First-principles data

Q: What does PBEsol+D3 give for Suzuki phase Li6MgF8 (biaxial ε_∥ = +2%, (110) plane) (remark: doubtful)?
A: The hole effective mass m_h* harmonically averaged over directions is 3.089 m₀.

Q: What does DFT-LDA give for WVSe2Te2 (P3m1)?
A: The electronic density of states near the Fermi level (within about 0.2 eV) is 0.367 states/eV per atom, the spin polarisation near the Fermi level is -19.51 % and the highest spin moment of any atom is 0.605 μ_B.

Task: estimate the DFT (PBE) result for AuIn (P4/mmm) ([001] axis strained uniaxially by +1%).
Answer: cell volume per atom 21.4 Å³/atom

Q: What does PBE+D3(BJ) give for VW3Se6Te2 (Pm)?
A: The density is 8.857 g cm⁻³, the average nearest-neighbor distance ⟨d_NN⟩ is 2.547 Å, the a is 5.780 Å, the cell parameter along the b axis is 3.339 Å, the c is 12.94 Å and the conventional unit-cell parameter β is 91.06 degrees.

Task: estimate the DFT (PBEsol) result for HfWSe4 (Pc) (remark: doubtful: it includes the strain energy of another functional's geometry).
Answer: E_f -0.54 eV per atom

Q: What does DFT-LDA give for an ultrathin sheet of GeSb2SeTe3 (uniaxially strained by -0.5% along a shortest lattice vector)?
A: The strain energy per atom is 0.181 meV atom⁻¹ and the uniaxial stress (tension positive) is -0.528 N/m.

Task: estimate the HSE06@PBE result for HfZrSe4 (P-3m1).
Answer: theoretical electronic band gap 1.08 eV

Q: What does DFT (PBEsol) give for Mn6MgInC2 (Fm-3m) (FM state)?
A: The electronic density of states near the Fermi level (within about 0.2 eV) is 0.967 states/eV per atom, the spin polarisation near the Fermi level is -40.79 % and the highest spin moment of any atom is 1.618 μ_B.